Crystal & Space group & Case & Method & Lowest optical phonon at the zone centre (negative if imaginary) [cm⁻¹] \\
\hline
In2SbGaAlAs5 & Cm & +1.5% uniaxial strain along [001] & PBEsol & 40.11 \\
TaIrPdNi & I-4m2 & - & HSE06 & 118.1 \\